Simulation summary

We ran r²SCAN+SOC on holes in As3Rb2 (Fmmm, #69) (remark: The undoped crystal's own electrons and holes change the coefficient by 10 μV/K or more up to 10¹⁸ per cm³ at 600 K and up to 10¹⁹ at 900 K, and the second set's often at heavier doping and lower temperature too. Those values hang on the gap, and on giving electrons and holes the same relaxation time. r2SCAN usually makes a gap too narrow. HSE06 gives these bands a gap of 0.93 eV) and found that its peak relaxation-time-normalized power factor at 300 K is 3.5 ×10¹⁰ W/(m K² s), its peak relaxation-time-normalized power factor at 600 K is 9.0 ×10¹⁰ W/(m K² s) and its peak relaxation-time-normalized power factor at 900 K is 14 ×10¹⁰ W/(m K² s). We ran r2SCAN meta-GGA on TiW7 (Im-3m) and found that its wavenumber shift per unit pressure of the highest-lying mode is 1.7 cm-1/GPa, its γi of the highest-frequency mode is 1.56, its γ_min for phonon modes with ω ≥ 50 cm-1 is 1.0 and its elastic bulk modulus is 289 GPa.